DFT results

HSE06 on r²SCAN geometries run on amorphous InGaZnO4 (cooled at 270 K/ps), Zn atom (bonded to 4 O; 2.86 Å from the defect) at an O vacancy holding two H (charge +2; as one H on metal and a hydroxyl; the missing O was bonded to 2 In, 1 Ga and 1 Zn; nearest metals Ga at 1.7 Å, Zn at 2.2 Å, In at 2.3 Å, In at 2.3 Å and In at 3.7 Å) (remark: such values missed their lab check; a learned potential made the glass) finished: C_Q(⁶⁷Zn) = 22.0 MHz
r²SCAN+rVV10 run on pristine (-111) facet of m-HfO2, F atom (bonded to Hf of the surface; F-surface Hf 2.03 Å) of reacted NF3 (split into NO (with O from the slab, with no bond to the surface) and 3 × F (on Hf)), adsorption density 0.76 nm⁻² (remark: other products may be lower) finished: vertical position with respect to the top non-H surface atom prior to adsorption = 1.0 Å
HSE06 on r²SCAN geometries run on indium zinc oxide (amorphous, 2 In per 1 Zn), In atom (bonded to 6 O; 2.74 Å from the defect) at interstitial H (charge +1; as a hydroxyl; nearest metals Zn at 2.3 Å, In at 2.6 Å, In at 2.7 Å, In at 2.8 Å and In at 2.8 Å) (remark: such values missed their lab check, which had only other elements; a learned potential made the glass; the sign means little, as η is near 1) finished: ¹¹⁵In quadrupole coupling C_Q (eQV_zz/h) = -222 MHz
r²SCAN+rVV10 run on wurtzite-type Al0.67Sc0.33N with yttrium substituted on 8.33% of the cation sites, (0001) film, +2% epitaxial strain, one Al28Sc16Y4N48 SQS supercell (remark: this method missed its lab check) finished: εxx^∞ (x ⊥ c) = 5.25, electronic dielectric constant along [0001] = 5.50
DD-r²SCAN + one-dimensional multiphonon theory with HSE06 coupling run on 4H-SiC (space group P63mc), As on Si's site next to a vacancy of C, on the hexagonal site of Si and the quasi-cubic site of C, net spin 1 μB at charge 0 and 0 μB at charge -1 (remark: depends on where the coupling is taken; such values missed their lab check badly, and real capture can be far faster) finished: electron capture cross section by direct multiphonon emission at room temperature for the defect in charge state 0 = 3.4e-16 cm²
ωB97M(2)//PBE0-D3(BJ) run on the gas-phase reaction BMe2Br → BMeBr + Me (remark: not checked against measurements) finished: reaction enthalpy for bond cleavage at 298 K = 443.7 kJ mol⁻¹
HSE06 on r²SCAN geometries run on amorphous indium gallium zinc oxide with an atomic ratio of In:Ga:Zn = 2:1:1, metal with a share of the trapped electrons at an O vacancy (charge 0) (remark: such values missed their lab check; a learned potential made the glass; some sites may ionize in a larger cell) finished: ⁶⁷Zn QCC magnitude (C_Q), avg. of 5 sites where the metal is Zn = 24.5 MHz, smallest absolute ⁶⁷Zn quadrupole coupling constant C_Q among 5 sites occupied by Zn = 16.1 MHz, maximum magnitude of the ⁶⁷Zn quadrupolar coupling constant C_Q over 5 sites where that atom is Zn = 45.9 MHz, ⁶⁷Zn NQCC (C_Q) magnitude scatter (1σ, N = 5 Zn sites) = 12.5 MHz, average magnitude of C_Q(⁷¹Ga) over 16 such Ga sites = 19.3 MHz, smallest magnitude of the ⁷¹Ga quadrupole coupling constant C_Q over 16 sites where the metal is Ga = 12.0 MHz
optB88-vdW on rev-vdW-DF2 geometries run on (111) face of bare copper, ordered monolayer of the phosphonic acid C12H24F3O3P (R-PO(OH)2 → RPO3H* + ½ H2, R = 12,12,12-trifluorododecyl), coverage 3.04 molecules nm⁻², 1 per surface cell (remark: not checked against measurements) finished: SAM formation energy per molecule vs the unfunctionalized surface and gas-phase precursor (negative if exothermic) = -2.74 eV
r2SCAN meta-GGA run on zinc-blende SiGe, Mn interstitial, alloy with ordered site occupancies, energetically preferred defect structure taken separately for each charge (remark: not checked against measurements) finished: ΔV_rel (q = +2, EF = EV) = 12.4 Å3, defect relaxation volume in charge state +2 at EF = E_CBM = 6.8 Å3, sensitivity of the defect formation energy to biaxial tensile strain in the (001) plane, charge state +2, electron chemical potential at the VBM = -85 meV/%, dE^f/dε under [110] uniaxial tension, charge state +2, EF = EV = -41 meV/%
optB88-vdW//rev-vdW-DF2 run on Rh(PF3) on Rh(111) (remark: the same calculation in rev-vdW-DF2 missed its lab check; some starts fell apart, so it may be short-lived) finished: ΔEf [Rh(s), HF(g), PH3(g), H2(g) reference] = -1.81 eV
rev-vdW-DF2//r²SCAN+rVV10 run on bare tungsten(110), (tert-butylimido)tris(dimethylamido)tantalum adsorbed, 1.13 nm² supercell (remark: this method missed its lab check on desorption) finished: E_ads of the molecule (negative = bound) = -3.99 eV
RPBE run on L12 Al3Sc (space group Pm-3m), Mn on Al's site (remark: not checked against measurements) finished: strain sensitivity of the defect formation energy under [100] uniaxial tensile stress, signed maximum over orientations = 3 meV/%
r²SCAN-D4//ωB97X-D3(BJ) run on gas-phase fragmentation of ZnH(NiPr2) into separated NiPr2⁺ (isomerized) and ZnH⁻ ions by inelastic electron scattering (remark: not checked against measurements) finished: thermochemical reaction threshold ΔE(0 K) = 7.43 eV
HSE06 ΔSCF on r²SCAN+rVV10 geometries run on hydroxylated alpha-phase Al2O3 (0001) with 15.3 × 10¹⁴ bridging OH groups per cm², C atom (in C12H30HfN3; bonded to 3 H and C; one of 6 alike) of the adsorbed product of the step O-H* + Hf(NEt2)4 → O-Hf(NEt2)3* + HNEt2, adsorption density 0.73 nm⁻² (remark: not checked against measurements; the product may have lower forms) finished: core-level C 1s binding-energy shift (relative to C bonded to 3 H and C in gaseous Hf(NEt2)4) = -1.30 eV
RPBE//r²SCAN+rVV10 run on a-SiO2 (1.4 free OH nm⁻²), etch step (*O)3SiF + HF(g) + HF(g) → (*O)2SiF2 + *OH + HF(g) (HF breaking the Si-O back bond, with a second HF as the proton's relay), central Si with r(Si–F) = 1.58 Å and r(Si–O) = 1.62, 1.64, 1.66 Å before reaction, scissile bond 1.66 Å, A_cell = 1.45 nm² (remark: not checked against measurements; a lower adsorbed state, with the proton already passed, may exist; one patch of a glass that a learned potential made; one site of one small amorphous model; the surface is metastable, as it has a lower form) finished: total adsorption energy of the two co-adsorbed reactants (negative for exothermic adsorption) = -0.50 eV
r²SCAN+rVV10 run on 4-formula-unit SrTiO3 perovskite supercell with 1 Zr substituted for Ti, P1 phase, (001) film, biaxial strain of 0% (remark: not checked against measurements; for one orientation of the dopants) finished: largest oxygen shift from the ideal position = 0.37 Å
transition-state theory on optB88-vdW//r²SCAN+rVV10 run on OH-terminated wz-CoO(0001), 5.7 bridge-bonded OH per nm², a model for cobalt's native oxide, reaction O-H* + Hf(OiPr)4 → O-Hf(OiPr)3* + iPrOH (Hf(OiPr)4 = tetraisopropoxohafnium), cell footprint 1.40 nm², gas pressure set to 10 Pa (remark: r2SCAN+rVV10 missed its lab check on sticking probabilities; this method nearly closes the oxide's gap) finished: log10 of the back-reaction rate constant in s⁻¹ at 250 °C = 12.1, log10 of the reactive sticking coefficient at 250 °C = 0.0
ωB97X-D3(BJ) run on gas-phase reaction Hf(CH3O)(MeCp)2(CH3) + Si(OH)(NH2)3 → Hf(OSi(NH2)3)(CH3O)(MeCp)(CH3) + MeCpH, second reactant: a molecular model of a silanol on nitride; surface modeled: silicon nitride; MeCpH: 1-methylcyclopentadiene finished: r(Hf–O) for the bond formed in the first product = 1.96 Å, Mayer bond index for the Hf-O bond formed in the first product = 0.98, Hirshfeld charge q(Hf) in the first product = 0.70 e, length of the newly formed H–C bond in the second product = 1.11 Å, Mayer bond index for the H-C bond formed in the second product = 0.92
DFT-LDA run on a 5-layer stack of GaSe in AbbA BccB AbbA BccB AbbA stacking, sites lettered from the bottom, anions in capitals (remark: not checked against measurements) finished: energy of the valence band top measured from the vacuum level above = -5.249 eV, CB edge position vs. top vacuum level = -4.145 eV
rev-vdW-DF2 run on the reaction TiI* → Ti* + I* on Si/Ti-terminated Ti5Si3(0001) (remark: the saddle has no imaginary mode on a rigid slab) finished: length of the breaking Ti-I bond in the transition state = 2.94 Å, Bader charge on the adsorbate in the transition state (net) = 0.38 e, zero-point energy correction to the forward activation energy = -0.01 eV
HSE06 hybrid DFT run on wurtzite AlN (space group P63mc), Sb on Al's site finished: r_min(Sb–N), charge state q = +2 = 1.96 Å, off-center distance of the Sb dopant, charge state +2 = 0.01 Å, r_min(Sb–N), charge state q = 0 = 2.06 Å, off-center distance of the Sb dopant, charge state 0 = 0.05 Å, r_min(Sb–N), charge state q = -1 = 2.10 Å, off-center distance of the Sb dopant, charge state -1 = 0.25 Å
HSE06 + Boltzmann transport with a constant mean free path run on NiP3 (space group #204), r2SCAN-relaxed structure (remark: the same calculation in r2SCAN missed its lab check) finished: single-band carrier concentration at 295 K from the absolute value of the mean RH = 1.49 ×10²² cm⁻³, 295 K Hall mobility per nm of MFP = 1.94 cm2/V·s
ωB97M-V/SMD//B3LYP-D4 run on HF-mediated Si–O bond scission in the SiO2 model cluster Si(OSiH3)3-OSiH3 in water, 3 additional explicit H₂O, etchant at 1 mol L⁻¹, associative reaction path (remark: this method missed its lab check) finished: ΔEel(separated reactants → reactant complex) = -28.0 kJ mol⁻¹, E_elec rel. to isolated reactants (TS1, Si-F formation/H transfer) = -10.2 kJ mol⁻¹, electronic energy of formation of the first intermediate (adduct) from the isolated reactants = -23.4 kJ mol⁻¹, electronic energy of TS2 (H transfer) relative to the separated reactants = -18.9 kJ mol⁻¹, electronic energy of the second intermediate (adduct) relative to the isolated reactants = -25.5 kJ mol⁻¹, E_elec(TS3, Si–O cleavage) − ΣE_elec(isolated reactants) = -22.3 kJ mol⁻¹
LAK on r²SCAN geometries run on amorphous In-Ga-Zn oxide (In:Ga:Zn = 1:1:4), O atom (bonded to 3 Zn; to 1 In and 3 Zn without the defect; 3.46 Å from the defect) at interstitial H (charge +1; as a hydroxyl; nearest metals Zn at 2.3 Å, Zn at 2.4 Å, Zn at 2.4 Å, In at 2.5 Å and Zn at 2.6 Å) (remark: such values missed their lab check; a learned potential made the glass; includes a lasting rearrangement of the glass) finished: C_Q(¹⁷O) = 2.94 MHz
r2SCAN meta-GGA run on polar orthorhombic (Pca21) Hf0.5Zr0.5O2 with Sn on 6.25% of the cation sites, no applied stress, random alloy modelled by one Hf15Zr15Sn2O64 SQS, single-domain, axis convention: 1 the longest axis, 3 parallel to P on the fluorite-referenced branch (remark: not checked against measurements) finished: piezoelectric coefficient e33 = -1.81 C/m2, piezoelectric coefficient e31 = -2.72 C/m2, piezoelectric coefficient e32 = -1.93 C/m2, piezoelectric coefficient e15 = -0.43 C/m2, piezoelectric coefficient e24 = 0.56 C/m2
r²SCAN-D4//ωB97X-D3(BJ) run on the gas-phase dissociative ionization e⁻ + IrF3(OH) → IrF3⁺ + OH + 2 e⁻ (remark: not checked against measurements; includes a large, rough spin-orbit shift; a ground state's spin is unsure) finished: thermochemical reaction threshold ΔE(0 K) = 14.21 eV
r²SCAN-D4//ωB97X-D3(BJ) run on gas-phase dissociative electron attachment e⁻ + SnCl2(NMe2) → SnCl2 + NMe2⁻ (remark: not checked against measurements) finished: thermochemical reaction threshold ΔE(0 K) = 0.69 eV
binary-encounter-Bethe (BEB) theory on Hartree-Fock orbitals with an ωB97M-V threshold run on gaseous NbMe, name: methylniobium (remark: not checked against measurements; Hartree-Fock's electronic state may differ from DFT's) finished: 50 eV total electron ionisation (EI) cross-section = 9.68 Å², 70 eV total electron ionisation (EI) cross-section = 9.69 Å², 100 eV total electron ionisation (EI) cross-section = 9.08 Å², 200 eV total electron ionisation (EI) cross-section = 6.91 Å², 500 eV total electron ionisation (EI) cross-section = 3.95 Å², 1000 eV total electron ionisation (EI) cross-section = 2.37 Å²
GGA-PBEsol run on wurtzite GaN with Li on 8.33% of the cation sites and Ta on 8.33% of the cation sites, stress-free, one quasi-random Ga40Li4Ta4N48 cell (remark: not checked against measurements) finished: static dielectric tensor component ε11 = ε22 at constant strain (3 ∥ c) = 11.45, εzz (static, z ∥ c) at constant strain = 15.92
r²SCAN+rVV10 run on (001)-oriented tetragonal BaTiO3 film (P4mm) sandwiched between shorted oxygen-terminated RuO2(110) electrodes, 11 cation planes thick, ending in TiO2, rutile RuO2 strained to fit the film, abrupt single-domain model, at the interface that the polarization points toward (remark: not checked against measurements) finished: interplanar distance from the film's interfacial cation layer to the nearest electrode plane = 1.63 Å, electrode rumpling (first atomic layer) = 0.06 Å, Q_Bader/A of the electrode's nearer half = -1.01 e/nm², mean O Bader charge (outermost O sites of the film) = -1.13 e, maximum protrusion of film oxygen beyond the film's outermost cations = 0.73 Å
HSE06 on r²SCAN+rVV10 geometries run on Te-doped m-HfO2 (P21/c), 6.25 cat% Te, zero stress, one Hf30Te2O64 special quasirandom structure (SQS) (remark: not checked against measurements) finished: calculated band gap Eg (counting any defect levels) = 4.70 eV
PBE0-D3(BJ)//ωB97X-D3(BJ) run on Co(CO)2(NO)(NH3) → Co(CO)(NO)(NH3) + CO (gas phase) (remark: not checked against measurements) finished: D_0 = 1.27 eV